Simulation summary

MnAl2 [P4/mmm] was studied in DFT (LDA), where its formation energy per atom equals -0.19 eV per atom.

ordered Ta$_{0.75}$Nb$_{0.25}$AsP [P1, no. 1] was studied in DFT-HSE06, where its formation energy per atom equals -0.71 eV per atom.

PtMg$_{2}$O$_{4}$ [Cmmm, no. 65] was studied in WC (remark: doubtful: it includes the strain energy of another functional's geometry), where its formation energy per atom equals -1.86 eV per atom.

GaBa$_{3}$O$_{5}$ [I4/mcm, no. 140] was studied in SCAN+rVV10, where its formation energy per atom equals -2.62 eV per atom.

Measurements on V3B2 (P4/mbm) find a formation enthalpy of -303.76 kJ/mol, or -0.62965 eV/atom (298 K). V3B2 [P4/mbm] was studied in MS1, where its formation energy per atom equals -0.73 eV per atom.

Within optB86b-vdW, V$_{2}$CGa [R-3m, no. 166] is found to have a formation energy per atom of -0.51 eV per atom.

Within PET-OMat-S (machine-learned potential), MgYNi2Bi2 [P-3m1] is found to have a formation energy per atom of -0.29 eV per atom.

Within DFT-HSE06, MoTi$_{2}$Mg [P4/mmm, no. 123] is found to have a formation energy per atom of -0.01 eV per atom.

Within DFT-PBEsol, Ir$_{2}$Sc$_{3}$Mg [P4/mmm, no. 123] is found to have a formation energy per atom of -0.71 eV per atom.

Within PET-OMAD-S (machine-learned potential), In3Ga2Sb5 [I-4m2] is found to have a formation energy per atom of -0.08 eV per atom.

Within SCAN+rVV10, MnNiPdSe6 [P312] (remark: not the ground state) is found to have a formation energy per atom of -0.41 eV per atom.

Within DFT (LDA), Ti3Al5 [P4/mmm] (remark: doubtful: it includes the strain energy of another functional's geometry) is found to have a formation energy per atom of -0.31 eV per atom.

Ga$_{6}$AsP$_{2}$Sb$_{3}$ [C2/m, no. 12] was studied in r2SCAN+SOC, where its formation energy per atom equals 0.01 eV per atom.

Ti4S3O3 [C2] was studied in DFT-r2SCAN (remark: doubtful), where its formation energy per atom equals -2.23 eV per atom.

Al$_{4}$FeMn$_{3}$Y$_{2}$C$_{2}$ [Fmmm, no. 69] was studied in DFT-PBEsol, where its formation energy per atom equals -0.38 eV per atom.

Within PET-MAD-S 1.6 (machine-learned potential), ordered Ta$_{5}$Mo$_{0.5}$W$_{0.5}$ [C2/m, no. 12] is found to have a formation energy per atom of -0.04 eV per atom.